r2SCAN+SOC predicts that Bi substituting for Tl in TlTe (space group C2/c) (1 in 16) has a density of states within about 0.4 eV of the Fermi level of 0.178 states/eV per atom.
DFT (r2SCAN) predicts that hexagonal iron boride (Fe₇B₃) (space group P6₃mc) has a density of states within about 0.4 eV of the Fermi level of 0.525 states/eV per atom, a spin polarisation near the Fermi level of -34.44 % and a largest spin moment on one atom of 2.367 μB.